Simulation summary

## Rh(001) on top of tetragonal zirconia-structured HfO$_2$(001)
r2SCAN+rVV10 with HSE06 band edges results
electron barrier: 2.34 eV

## AlGaN$_2$(10-10) contacted by TiNi
r2SCAN with HSE06 band edges results
remark: this method failed its lab check
electron barrier: 1.80 eV
hole barrier: 2.38 eV

## AcH$_2$(110) (Fm-3m)/Mg$_3$Sb$_2$(10-11) (P-3m1)
r2SCAN+rVV10 with HSE06 band edges results
remark: this method failed a lab check: a barrier's change between two metals on one substrate
electron barrier: -0.25 eV
hole barrier: 0.77 eV

## 4H-SiC–B$_{0.9}$Si$_{0.1}$O$_{1.55}$ interface
r2SCAN with hybrid band edges results
remark: a learned potential made the glass; this method failed a lab check: barrier for electrons
electron barrier: 3.756 eV